Computed values

At the r²SCAN level, Rh8PbGe5Si2 (space group P1) (middle pair) shows a shortest distance between the two Pb atoms of 3.689 Å. According to r²SCAN, tetragonal CrCo4 (space group I4/m) (remark: doubtful) has a formation energy of 0.1 eV/atom. At the r²SCAN level, trigonal SrFeRuO6 (space group P312) shows a bulk modulus of 112 GPa. At the PET-MAD-S 1.6 (machine-learned potential) level, the (11-20) surface of hexagonal Ti4InSnC2 (space group P-6m2) (film 7.8 angstroms in thickness) shows a surface energy of 2.3 J/m2.